* Zr2N2Se [P6_3/mmc], +1% biaxial strain in the (0001) plane, other dimensions held: AM05 energy relative to the unstrained cell 3.419 meV/atom, mean in-plane stress, positive in tension 3.803 GPa
* InAl3P2As2 [P-4m2], +2% uniaxial strain along [110]: GGA-PBEsol energy relative to the unstrained cell 2.047 meV/atom, uniaxial stress, positive in tension 1.485 GPa
* AgNi3N [Pm-3m], +3% biaxial strain in the (001) plane: PET-OMat-S (machine-learned potential) energy relative to the unstrained cell 16.88 meV/atom, mean in-plane stress, positive in tension 7.668 GPa
* HgCdSeTe [Pm], +0.8% uniaxial strain along [001]: GGA-PBEsol energy relative to the unstrained cell 0.227 meV/atom, uniaxial stress, positive in tension 0.310 GPa
* Al2BAs3 [P3m1], +3% biaxial strain in the (0001) plane, other dimensions held: PBEsol+D3 energy relative to the unstrained cell 19.73 meV/atom, mean in-plane stress, positive in tension 5.141 GPa
* GaW2C [R3m], +2.4% biaxial strain in the (0001) plane: r²SCAN (remark: doubtful) energy relative to the unstrained cell 8.867 meV/atom
* ZrRu2Sn [Fm-3m], -0.5% biaxial strain in the (001) plane: HISS energy relative to the unstrained cell 1.160 meV/atom, mean in-plane stress, positive in tension -2.331 GPa
* Ag3Pt [Pm-3m], +2% uniaxial strain along [001], other dimensions held: EAM (force field) energy relative to the unstrained cell 3.193 meV/atom, uniaxial stress, positive in tension 3.070 GPa
* Y2TeSeF2 [C2/m], -0.5% biaxial strain in the (010) plane: MACE-MPA-0 (machine-learned potential) energy relative to the unstrained cell 0.415 meV/atom, mean in-plane stress, positive in tension -0.568 GPa
* delafossite silver aluminate [R-3m], -0.8% biaxial strain in the (0001) plane: rVV10 energy relative to the unstrained cell 1.847 meV/atom, mean in-plane stress, positive in tension -2.920 GPa
* Sr2Ta2O7 (strontium pyrotantalate) [Cmcm], +2.25% shear strain between [100] and [001]: GGA-PBEsol energy relative to the unstrained cell 2.181 meV/atom, shear stress 2.237 GPa
* InScN2 [P3m1], -4.5% uniaxial strain along [1-100]: AM05 energy relative to the unstrained cell 12.86 meV/atom, uniaxial stress, positive in tension -5.816 GPa
* delafossite copper aluminum oxide [R-3m], -2% uniaxial strain along [0001]: PET-OMat-S (machine-learned potential) energy relative to the unstrained cell 6.325 meV/atom, uniaxial stress, positive in tension -9.954 GPa
* ZnCdSSe [R3m], -4.5% uniaxial strain along [0001]: r²SCAN energy relative to the unstrained cell 13.84 meV/atom, uniaxial stress, positive in tension -3.835 GPa
* LiInTe2 (lithium indium telluride) [P-3m1], +1.5% uniaxial strain along [11-20], other dimensions held: MS1 energy relative to the unstrained cell 0.922 meV/atom, uniaxial stress, positive in tension 0.914 GPa
* Sn2Mg2Se3Te [Cm], -3% biaxial strain in the (100) plane, other dimensions held: GGA-PBEsol energy relative to the unstrained cell 17.49 meV/atom, mean in-plane stress, positive in tension -4.047 GPa
* Al2S2IBr [Cm], +1.2% shear strain between [010] and [100]: PET-OMat-S+D3(BJ) (machine-learned potential) energy relative to the unstrained cell 0.117 meV/atom, shear stress 0.110 GPa
* AgAlSnS4 [I-4], -0.8% biaxial strain in the (001) plane: PET-OMat-S (machine-learned potential) energy relative to the unstrained cell 0.319 meV/atom, mean in-plane stress, positive in tension -0.255 GPa
* InSbGeTe4 [R3m], +1% biaxial strain in the (0001) plane: rVV10 energy relative to the unstrained cell 1.268 meV/atom, mean in-plane stress, positive in tension 0.629 GPa
* HgZnMgO3 [P2/m], -2% uniaxial strain along [001]: r²SCAN energy relative to the unstrained cell 0.938 meV/atom, uniaxial stress, positive in tension -1.410 GPa
* wurtzite zinc telluride, +3.38% shear strain between [1-100] and [11-20]: PET-OMat-S (machine-learned potential) energy relative to the unstrained cell 2.020 meV/atom, shear stress 0.672 GPa
* CdAg2SiSeTe3 [Cm], -2.4% biaxial strain in the (100) plane: r²SCAN energy relative to the unstrained cell 7.796 meV/atom, mean in-plane stress, positive in tension -1.699 GPa
* Ga3PAs2 [P3m1], +0.5% uniaxial strain along [0001]: r²SCAN energy relative to the unstrained cell 0.211 meV/atom, uniaxial stress, positive in tension 0.749 GPa
* ZrGeO4 [I41/a], +1.6% biaxial strain in the (100) plane: GGA-PBEsol energy relative to the unstrained cell 5.889 meV/atom, mean in-plane stress, positive in tension 5.526 GPa
* Pt3Mo [Pmmn], -1.6% biaxial strain in the (100) plane: PET-OMat-S (machine-learned potential) energy relative to the unstrained cell 12.28 meV/atom, mean in-plane stress, positive in tension -8.398 GPa
* GaCaSr2N3 [P4/mmm], +3.6% shear strain between [110] and [001]: SOGGA energy relative to the unstrained cell 2.365 meV/atom, shear stress 1.182 GPa
* AlIn2P2As [P3m1], +1% biaxial strain in the (0001) plane: GFN1-xTB (tight binding) energy relative to the unstrained cell 1.542 meV/atom, mean in-plane stress, positive in tension 0.988 GPa
* BiSb3STe5 [Pm], +2.4% uniaxial strain along [001], other dimensions held: rev-vdW-DF2 energy relative to the unstrained cell 1.896 meV/atom, uniaxial stress, positive in tension 0.709 GPa
* Lu2BiSbO6 [R3], +1% biaxial strain in the (0001) plane, other dimensions held: GGA-PBEsol energy relative to the unstrained cell 1.478 meV/atom, mean in-plane stress, positive in tension 1.500 GPa
* In3Ga2P2Sb3 [C2], +1.6% biaxial strain in the (010) plane, other dimensions held: MACE-MPA-0 (machine-learned potential) energy relative to the unstrained cell 4.972 meV/atom, mean in-plane stress, positive in tension 1.641 GPa
* KAlSbH [R3m], -2% biaxial strain in the (0001) plane: PET-OMat-S (machine-learned potential) energy relative to the unstrained cell 5.361 meV/atom, mean in-plane stress, positive in tension -1.594 GPa
* Zn2SeTe [R3m], +2% biaxial strain in the (0001) plane: GGA-PBEsol energy relative to the unstrained cell 5.777 meV/atom, mean in-plane stress, positive in tension 2.128 GPa